DFT results

We ran DFT (r2SCAN) on paramontroseite VO2 [Pnma, #62] and found that its electronic DOS in a window of about ±0.4 eV centered on the Fermi energy is 0.414 states/eV per atom, its spin polarization P close to the Fermi level is 99.93 % and its highest spin moment of any atom is 0.920 Bohr magnetons.

When hcp Ag [P63/mmc, #194] is calculated with hybrid DFT (HSE06), the C33 is 143.6 GPa, the C44 is 21.62 GPa, the ν_VRH is 0.359, the isotropic aggregate VP is 3.516 km/s, the polycrystalline transverse sound velocity is 1.649 km/s and the Debye characteristic temperature from elastic data is 211.9 K. When Ag (Fm-3m) is measured, the longitudinal speed of sound is 3.65 km/s (298 K) and the transverse speed of sound is 1590 m/s (from measured elastic properties). When Ag (fcc, Fm-3m) is measured, the Debye temperature is 215 K. When Ag (phase not stated) is measured, the Poisson's ratio is 0.37 (drawn, annealed).

When Ni2Pd3Au [Cmmm, #65] is calculated with GAM (remark: doubtful: it includes the strain energy of another functional's geometry), the formation energy from the elements is 0.10 eV atom⁻¹.

We ran DFT-PBEsol on CVMo [P3m1, #156] (1/1 superlattice) and found that its electronic DOS in a window of about ±0.4 eV centered on the Fermi energy is 0.489 states/eV per atom.

When Pt3PdCoNiSi3Ge3 [Pm, #6] (1/1 superlattice) is calculated with DFT (r2SCAN), the density ρ is 10.85 g/cm3, the avg. NN distance rNN is 2.389 angstrom, the cell parameter a is 4.910 angstrom, the cell length b is 3.418 angstrom, the c-axis lattice parameter is 10.14 angstrom and the angle β between the conventional lattice vectors a and c is 90.06 degrees.

We ran DFT (LDA) on a 2D slab of WSTe (bilayer, parallel stacking, S over Te) and found that its interlayer binding energy of the bilayer is 0.094 J/m^2.

When YLu [P-3m1] (4 + 4 superlattice) is calculated with DFT (r2SCAN), the density ρ is 7.000 g/cm3, the avg. NN distance rNN is 3.461 angstrom, the cell parameter a is 3.594 angstrom, the c-axis lattice parameter is 22.38 angstrom, the mean separation ⟨d⟩ between lutetium and its 12 closest neighbors is 3.508 angstrom and the mean separation ⟨d⟩ between yttrium and its 12 closest neighbors is 3.570 angstrom.

We ran DFT-PBEsol on Hf2NiCu3AlGa [P3m1, #156] (3/3 superlattice) and found that its volume per atom is 14.6 A^3/atom.

When CoPdSi2 [Pmn21, #31] (2/2 superlattice) is calculated with AM05, the electronic DOS in a window of about ±0.4 eV centered on the Fermi energy is 0.344 states/eV per atom.

We ran DFT-PBEsol on ordered Ba0.5Sr0.5Ni3 [R-3m, #166] (1/1 superlattice) and found that its density ρ is 6.616 g/cm3, its avg. NN distance rNN is 2.464 angstrom, its cell parameter a is 4.040 angstrom, its c-axis lattice parameter is 30.73 angstrom, its mean separation ⟨d⟩ between barium and its 2 closest neighbors is 2.853 angstrom and its mean separation ⟨d⟩ between strontium and its 2 closest neighbors is 2.785 angstrom.

When BaCo2Ga2 [I4/mmm, #139] is calculated with DFT (r2SCAN) (remark: doubtful: it includes the strain energy of another functional's geometry), the formation energy from the elements is -0.10 eV atom⁻¹.

When Hf4CuZnGa2 [R-3m, #166] is calculated with SevenNet-0 (machine-learned potential), the formation energy from the elements is -0.35 eV atom⁻¹.